DFT results

ωB97M-V//ωB97X-D3(BJ) gives gaseous V(O)Me2 (name: dimethyloxovanadium) a V 3d weight in the excess-electron MO of the relaxed anion of 79 %, a V 4s weight in the excess-electron MO of the relaxed anion of 15 % and an excess-electron orbital RMS radius (optimised anion) of 1.3 Å.

ωB97M-V//ωB97X-D3(BJ) gives gaseous V(SH)3 (name: tris(sulfanyl)vanadium) a V 3d weight in the excess-electron MO of the relaxed anion of 87 %, a V 4s weight in the excess-electron MO of the relaxed anion of 11 % and an excess-electron orbital RMS radius (optimised anion) of 1.1 Å.

ωB97M-V//ωB97X-D3(BJ) predicts that gaseous VBr2 (name: vanadium dibromide) has a V 3d weight in the excess-electron MO of the relaxed anion of 88 %, a Br 4p weight in the excess-electron MO of the relaxed anion of 10 % and an excess-electron orbital RMS radius (optimised anion) of 1.3 Å.

ωB97M-V//ωB97X-D3(BJ) predicts that gaseous VCl4 (name: vanadium tetrachloride) has a V 3d weight in the excess-electron MO of the relaxed anion of 72 %, a Cl 3p weight in the excess-electron MO of the relaxed anion of 25 % and an excess-electron orbital RMS radius (optimised anion) of 1.4 Å.

ωB97M-V//ωB97X-D3(BJ) gives gaseous VH4 (name: vanadium tetrahydride) a V 3d weight in the excess-electron MO of the relaxed anion of 99 % and an excess-electron orbital RMS radius (optimised anion) of 0.9 Å.

ωB97M-V//ωB97X-D3(BJ) gives gaseous VI3 (name: vanadium triiodide) a V 3d weight in the excess-electron MO of the relaxed anion of 90 %, a V 4s weight in the excess-electron MO of the relaxed anion of 7 % and an excess-electron orbital RMS radius (optimised anion) of 1.1 Å.

ωB97M-V//ωB97X-D3(BJ) predicts that gaseous VO2Cl (name: chlorodioxovanadium) has a V 3d weight in the excess-electron MO of the relaxed anion of 72 %, a V 4s weight in the excess-electron MO of the relaxed anion of 14 %, an O 2p weight in the excess-electron MO of the relaxed anion of 12 % and an excess-electron orbital RMS radius (optimised anion) of 1.2 Å.